1. Ba5 Cl1 O15 Re3 (space group P6₃cm): r2SCAN εs 12
2. Ba3Pb2(BO3)3Br (space group C2221): r2SCAN dominant Raman mode frequency 199 1/cm, percentage of the total Raman spectral area in the strongest line 15, scattering efficiency of the strongest Raman line 78 ×10⁻⁹ per cm per sr, Raman efficiency (total) 530 ×10⁻⁹ per cm per sr, Tr(ε∞)/3 3.68
3. D022 HfAl3 (space group I4/mmm): r2SCAN median phonon energy weighted by contribution to the resistivity at 77 K 16 meV
4. Li6 O6 U1 (space group R3̄m), evaluated at temperature T = 600 K: r2SCAN κL along a in a single 100 nm grain 3.9 W/mK, κL along b in a single 100 nm grain 3.9 W/mK, lattice thermal conductivity along the c axis within a single 100 nm grain 3.7 W/mK